Simulation summary

Cs2MgCl4 (No. 139) by hybrid DFT (HSE06) => calculated band gap 6.2 eV
IrSiTe (P21/c), (001) surface, 5.8 Å film by DFT (PBEsol) (remark: doubtful) => work function 4.8 eV
IrCo2Pt (No. 166), (11-20) surface plane, 5.3 Å thick film by DFT (PBEsol) => density of states within about 0.2 eV of the Fermi level 1.502 states/eV per atom, spin polarisation near the Fermi level -30.66 %, largest spin moment on one atom 1.953 μB
β-uranium sesquinitride, (0001) surface plane, 5.7 Å thick film by rVV10 => work function 4.2 eV
ZnTe (F-43m), (110) surface, 4.3 Å film by DFT (PBEsol) => surface energy 0.3 J/m² [measured: surface energy 0.56 J/m² ((110) face, fracture energy, fracture experiments)]
TiNi2Cu (P4/mmm), (110) surface, 4.3 Å film by hybrid DFT (HSE06) => calculated band gap 0.0 eV
ordered W0.5Mo0.5Ge (No. 187), (11-20) surface plane, 9.5 Å thick film by DFT (PBEsol) => work function 4.4 eV
Ga8Te3Se4S (No. 1), phosphorus substitutional on selenium (site 3 of 4), on 1 of 8 sublattice sites by M06-SX (remark: doubtful) => net spin moment of the cell 0.500 μB, largest spin moment on one atom 0.089 μB